DFT results

## 3C polytype of SiC (F-43m) with manganese substituting for 3.12% of the carbon at a dopant density of 1.5×10²¹ cm⁻³, neutral dopants in periodic images, cell of undoped host at r2SCAN, C$_s$, no SOC
LAK on r2SCAN geometries results
remark: not checked against measurements; another form is close in energy, and other methods may prefer it; the valence band edge is ill-defined
shift on doping of the fourth-lowest level into which the valence band edge splits (minority spin): 0.546 eV
spectral weight of the fourth-lowest level into which the valence band edge splits (minority spin): 13 %

## substitutional Ge_(1−x)O_x (Fd-3m, x = 3.12%, [O] = 1.4×10²¹ cm⁻³), periodic array of neutral dopants, at the undoped r2SCAN lattice, site symmetry mm2, no spin-orbit coupling, conduction band edge taken at L
LAK on r2SCAN geometries results
remark: not checked against measurements; the host is distorted throughout the cell; another form is close in energy, and other methods may prefer it; its carriers are neither clearly free nor bound; the valence band edge is ill-defined
shift on doping of the fourth-lowest level into which the valence band edge splits: 0.766 eV
spectral weight of the fourth-lowest level into which the valence band edge splits: 23 %